DFT results

bare Mo(110) surface, reaction imidazole → N2C3H3* + H* (by N-H scission), 1.12 nm² cell by r2SCAN+rVV10 → Bader net atomic charge of the reacting Mo at the saddle point 0.29 e, Bader net atomic charge of the reacting N at the saddle point -1.07 e, Bader net atomic charge of the reacting H at the saddle point 0.05 e